Calculated properties

G0W0 from r2SCAN, before the exciton gives C$_{11}$H$_{9}$BN$_{2}$F$_{4}$ (P1, No. 1) a computed G0W0 band gap without excitonic effects of 4.03 eV. G0W0 from r2SCAN, before the exciton predicts that K2NiF4-type barium orthostannate has a computed G0W0 band gap without excitonic effects of 4.89 eV. G0W0 from r2SCAN, before the exciton predicts that Li$_{5}$Nb$_{5}$O$_{18}$W (P1, No. 1) has a computed G0W0 band gap without excitonic effects of 5.97 eV. G0W0 from r2SCAN, before the exciton gives K$_{2}$W$_{2}$O$_{7}$ (potassium ditungstate) (P2$_{1}$/c, No. 14) a computed G0W0 band gap without excitonic effects of 4.44 eV. G0W0 from r2SCAN, before the exciton gives thoreaulite (O$_{6}$SnTa$_{2}$) a computed G0W0 band gap without excitonic effects of 3.76 eV. G0W0 from r2SCAN, before the exciton gives HfTiNb4O8N4 (P21) a computed G0W0 band gap without excitonic effects of 2.84 eV. G0W0 from r2SCAN, before the exciton gives GeNb$_{2}$O$_{6}$ (C2/c, No. 15) a computed G0W0 band gap without excitonic effects of 3.24 eV. G0W0 from r2SCAN, before the exciton predicts that Au$_{2}$BrRb$_{3}$ (I4/mmm, No. 139) has a computed G0W0 band gap without excitonic effects of 4.86 eV.